Crystal	Space group	System	Functional	Remark	E_f [eV]
Sr2Rh3PdGe4	#115	neutral Rh antisite on the Ge site (site 3 of 3), 30-site supercell, all Δμ = 0 relative to the elemental phases	BEEF-vdW	doubtful: it includes the strain energy of another functional's geometry	1.63
ordered TaWS1.5Se2.5	#156	neutral Se vacancy (site 1 of 5), 48-site supercell, all Δμ = 0 relative to the elemental phases	PET-OMat-S (machine-learned potential)	doubtful: it includes the strain energy of another functional's geometry	3.10
Pd2AuAg2In2	#12	neutral Pd antisite on the Au site, 28-site supercell, all Δμ = 0 relative to the elemental phases	PET-OMat-S (machine-learned potential)	-	-0.35
ZrAuInSn	Pmmm	neutral In vacancy, 32-atom cell, from the pure elements	HSE06	doubtful: it includes the strain energy of another functional's geometry	0.50
CaGeN	#129	neutral Ge antisite on the Ca site, 24-site supercell, all Δμ = 0 relative to the elemental phases	PBEsol	-	3.64
SrMgPdSi2	I-4m2	neutral Pd-on-Mg antisite, 25-atom cell, from the pure elements	WC	doubtful: it includes the strain energy of another functional's geometry	-0.75
MoCuAl10	#2	neutral Al vacancy (next to 9 Al and 3 Cu), 36-site supercell, all Δμ = 0 relative to the elemental phases	PBEsol	-	0.26
Au2Cu3InSn6	#148	neutral In antisite on the Au site, 24-site supercell, all Δμ = 0 relative to the elemental phases	optB86b-vdW	doubtful: it includes the strain energy of another functional's geometry	0.77
BaFeNiP2	C2	neutral Fe vacancy, 30-atom cell, from the pure elements	PBEsol	-	1.52
ordered GaP0.125As0.875	#25	neutral As antisite on the Ga site (site 5 of 5), 32-site supercell, all Δμ = 0 relative to the elemental phases	PBEsol	-	2.14
CsGaSe2	#15	neutral Se vacancy, 32-site supercell, all Δμ = 0 relative to the elemental phases	PET-OMat-S (machine-learned potential)	-	2.09
Sr6ZnIn	#12	neutral Sr vacancy (12-fold site), 32-site supercell, all Δμ = 0 relative to the elemental phases	HSE06	doubtful: it includes the strain energy of another functional's geometry	0.98